crystal, space group, system, theory, remark, result
monoclinic Co1 Ni8 Pt2, No. 12, +0.5% isotropic strain within the (010) plane, HISS, -, "near-Fermi-level density of states (DOS, window half-width ≈ 0.4 eV) 0.275 states/eV per atom; spin polarisation near the Fermi level -25.67 %; maximum local spin moment 2.379 μ_B"
tetragonal Fe1 Ni9 Zn2, No. 123, -, r2SCAN meta-GGA, -, E_form -0.12 eV/atom
Fe6ZrGe4, R-3m, spins 120° order, WC, -, theoretical energy band gap 0.00 eV
TlMnBr3, Pm-3m, -, HSE06 hybrid DFT, -, maximum local spin moment 4.514 μ_B
Ti3Ag3Au, Cmmm, -0.8% biaxial strain in the (010) plane, DFT (PBEsol), -, "near-Fermi-level density of states (DOS, window half-width ≈ 0.4 eV) 0.625 states/eV per atom; spin polarisation near the Fermi level 8.02 %; maximum local spin moment 0.489 μ_B; elastic strain energy 1.219 meV/atom; half-trace of the in-plane stress tensor (compression negative) -1.409 GPa"
tetragonal N5 Sn1 Y4, No. 87, -, HSE06 hybrid DFT, -, "near-Fermi-level density of states (DOS, window half-width ≈ 0.2 eV) 0.144 states/eV per atom"
cubic B1 Nb1 Rh3, No. 221, -, MVS, -, theoretical energy band gap 0.00 eV
orthorhombic Cl1 F3 K2 Pd1, No. 38, -, SCAN, -, absorption edge at α = 10 μm⁻¹ 4.705 eV; reflectance at 589 nm 7.367 %; refractive index at 589 nm 1.745; k (589 nm) 0.010; refractive index at 193 nm 1.505; k (193 nm) 1.049
monoclinic S6 Sr1 W2, No. 12, -, HSEsol, -, theoretical smallest valence-to-conduction band gap at the same k-point 1.435 eV; median of the optical transition energies 3.855 eV
tetragonal Al3 Co4 Ta1, No. 123, -, HISS, -, "near-Fermi-level density of states (DOS, window half-width ≈ 0.2 eV) 0.220 states/eV per atom"
rhombohedral P1 Pt1, No. 166, -4.5% isotropic strain within the (0001) plane, DFT (PBEsol), -, mean atomic volume 16.3 A^3/atom
monoclinic C10H24N2NiO6, No. 5, at p = 4 GPa, r²SCAN+rVV10, -, frequency of the lowest Γ-point optical mode (negative values denote imaginary frequencies) -52.02 1/cm
CuIn6Sb2, P-62m, P-62m order with 42% unlike pairs, BEEF-vdW, doubtful: it includes the strain energy of another functional's geometry, E_form 0.09 eV/atom
trigonal Ga1 In7 Se5 Te3, No. 156, -, HSE06+D3, -, mean atomic volume 31.9 A^3/atom
orthorhombic Al1 Ga2 In2 Sb5, No. 20, -0.5% isotropic strain within the (001) plane, r2SCAN meta-GGA, -, mean atomic volume 31.3 A^3/atom
Ti5Co, Cmmm, -, HSE06 hybrid DFT, -, "near-Fermi-level density of states (DOS, window half-width ≈ 0.2 eV) 0.766 states/eV per atom"